Computed values

compound & symmetry & case & experiment & theory & result \\
\hline
trigonal Mg$_2$GaSbTe$_2$(01-14) surface & P3m1 & - & - & r2SCAN+rVV10 & surface energy γ 0.50 J m-2 \\
trigonal Al$_2$Ti$_2$SnGeSiO$_{13}$ & P3 & - & - & DD-RSH-CAM with spin-orbit coupling & calculated DD-RSH-CAM minimum direct gap minus fundamental gap 0.11 eV \\
CuZnAuSiTe4 & I-4 & temperature: 300, bands: hse06, carriers: electrons, doping: 19 & - & AMSET without the carriers' screening of phonons (r2SCAN's bands fitted to HSE06's, with spin-orbit coupling) & AMSET-predicted Seebeck coefficient α at 300 K for 10¹⁹ cm⁻³ electron doping -228 μV/K \\
triclinic BaLa$_7$Y$_7$HfO$_{24}$ & P1 & - & - & DFT (r2SCAN) & compression modulus 144 GPa \\
monoclinic NiAu$_3$O$_6$ & C2/c & - & - & r2SCAN+U & atomic volume 16.7 A^3/atom \\
Ba2TiNbO6 & Fm-3m & - & - & r2SCAN+rVV10 & modulus of rigidity (G) 111 GPa; Young's modulus of elasticity 278 GPa \\
tetragonal Ca$_3$H$_3$Cl & P4/nmm & - & - & DFT (r2SCAN) & E$_f$ -1.02 eV atom⁻¹ \\
monoclinic calcium tungstate (CaWO$_4$) & C2/m & - & CaWO4 (I41/a): density 6.062 g/cm³ (293 K) & DFT (r2SCAN) & crystal density 4.74 g/cm3; signed distance to the hull of all other phases (positive above) 76 meV atom⁻¹; atomisation energy per atom 6.35 eV atom⁻¹ \\
LaGa6 & P4/mmm & (100) surface & - & DFT (r2SCAN) & vacuum work function 3.87 eV \\
HfW2O8 & P213 & - & - & hybrid DFT (HSE06) & calculated direct band gap 5.54 eV \\
trigonal CoNi$_2$Be$_3$ & P-3m1 & - & - & r2SCAN+rVV10 & atomic volume 8.5 A^3/atom \\
huntite-type yttrium gallium borate & - & - & - & HSE06 with spin-orbit coupling & E$_g$,dir − E$_g$ (HSE06+SOC) 0.25 eV; E$_g$(HSE06) − E$_g$(HSE06+SOC) 0.00 eV \\
tetragonal LaSm$_3$O$_4$Te$_2$ & P4mm & - & - & hybrid DFT (HSE06) & crystal density 7.25 g/cm3; signed distance to the hull of all other phases (positive above) 5 meV atom⁻¹ \\
orthorhombic LiAl$_3$SnSb$_2$ & Imm2 & carriers: holes & - & a thermal average over PBEsol's bands (fitted to HSE06's, with spin-orbit coupling) & hole conductivity effective mass (HSE06 bands) 0.328 m₀ \\
orthorhombic RuOs$_2$B$_6$ & Pmmn & - & - & DFT (r2SCAN) & total magnetic moment per atom 0.00 μB/atom \\
triclinic TiGeWO$_6$ & P1 & - & - & r2SCANh & total magnetic moment per atom 0.00 μB/atom \\
orthorhombic ordered GaSb$_{0.5}$As$_{0.5}$ & Pna2$_1$ & - & GaSb0.5As0.5 (alloy, F-43m): band gap 0.81 eV & hybrid DFT (HSE06) & calculated direct band gap 1.07 eV \\
monoclinic CoAl(BO$_3$)$_2$ & P2$_1$/c & temperature: 300, grain: 20 & - & DFT (r2SCAN) & lattice thermal conductivity κ$_L$ in the c direction at 300 K from the phonon BTE with the r2SCAN functional 43.10 W/mK \\
delafossite copper gallium oxide & - & temperature: 300 & - & DFT (r2SCAN) & max. principal κ$_L$ (300 K, BTE, r2SCAN) 42.72 W/mK; r2SCAN-BTE orientationally averaged lattice thermal conductivity at 300 K in the isotopically pure limit 30.38 W/mK; relative weight of four-phonon processes in the scattering of heat-conducting phonons at 300 K (r2SCAN Boltzmann transport) 14.2 %; mean free path above which phonons carry half of the heat at 300 K (Boltzmann transport, r²SCAN) 136.8 nm; BTE-calculated LTC along the a axis at 300 K using r2SCAN 23.40 W/mK; BTE-calculated b-direction phonon thermal conductivity κ$_{ph}$ at 300 K in r2SCAN 23.40 W/mK \\
hexagonal CsPbAs & P6$_3$mc & - & - & r2SCAN+rVV10 & calculated E$_g$ 0.63 eV \\
orthorhombic magnesium peroxide (MgO$_2$) & Pbca & temperature: 300 & - & DFT (r2SCAN) & max. principal κ$_L$ (300 K, BTE, r2SCAN) 32.57 W/mK; r2SCAN-BTE orientationally averaged lattice thermal conductivity at 300 K in the isotopically pure limit 33.33 W/mK; relative weight of four-phonon processes in the scattering of heat-conducting phonons at 300 K (r2SCAN Boltzmann transport) 5.8 %; mean free path above which phonons carry half of the heat at 300 K (Boltzmann transport, r²SCAN) 50.6 nm; BTE-calculated LTC along the a axis at 300 K using r2SCAN 32.57 W/mK; BTE-calculated b-direction phonon thermal conductivity κ$_{ph}$ at 300 K in r2SCAN 31.17 W/mK \\
rhombohedral Y$_3$Zn$_2$Al$_2$Ge$_4$As & R3m & - & - & Meep, on r2SCAN & wire-grid PER at 365 nm 40.2 dB; 365 nm transmittance as a wire-grid polarizer 63 % \\
rhombohedral Cs$_6$Sn$_{43}$H$_6$ & R32 & - & - & hybrid DFT (HSE06) & calculated E$_g$ 0.61 eV \\
tetragonal ordered Cd$_{0.25}$Zn$_{0.75}$SiAs$_2$ & P-4 & - & - & HSE06, on the structure from r2SCANh & high-frequency dielectric constant (HSE06) 10.34 \\